vanadium trialuminide (#139) (0.2 at.% excess V, D022 structure) was studied in PBEsol + transition-state theory with r2SCAN vibrations (remark: the same calculation in r2SCAN missed its lab check on diffusion in compounds; a lower path may exist), where its E_a of Al net-transport diffusivity (not tracer) at 300 °C, ∥ c equals 2.60 eV, its log10 D_Al (cm²/s) at 100 °C, ∥ c, net transport, not tracer equals -36.6, its log10 D_Al (cm²/s) at 300 °C, ∥ c, net transport, not tracer equals -24.3 and its log10 D_Al (cm²/s) at 400 °C, ∥ c, net transport, not tracer equals -20.9.
niobium trialuminide (#139) (0.2 at.% excess Al, D022 structure) was studied in PBEsol + transition-state theory with r2SCAN vibrations (remark: the same calculation in r2SCAN missed its lab check on diffusion in compounds; leaves out a mechanism that could be faster; a lower path may exist), where its E_a of Al net-transport diffusivity (not tracer) at 300 °C, ∥ c equals 3.78 eV, its log10 D_Al (cm²/s) at 100 °C, ∥ c, net transport, not tracer equals -50.7, its log10 D_Al (cm²/s) at 300 °C, ∥ c, net transport, not tracer equals -32.9 and its log10 D_Al (cm²/s) at 400 °C, ∥ c, net transport, not tracer equals -28.0.